DFT results

PBE+D3(BJ) run on BiVC2 [No. 186], 2D form, 1-layer finished: enthalpy of formation = 1.02 eV/atom